DFT (PBEsol) gives BaMgBiF (P4/nmm, #129) a C33 of 45.35 GPa, a C44 of 29.13 GPa, a ν_H of 0.251, a polycrystalline longitudinal elastic wave velocity v_l of 3.389 km/s, a S-wave velocity of the polycrystalline material of 1.953 km/s and a Debye temperature derived from elastic moduli of 217.9 K. MACE-MPA-0 (machine-learned potential) gives Ti3SnH (Pm-3m, #221) a formation enthalpy of -0.43 eV/atom.